Computed values

tetragonal Zr<sub>2</sub>Ir<sub>2</sub>SnSe [I-42d]
functional: GGA-PBE
calculated minimum vertical gap between the valence and conduction bands: 0.18 eV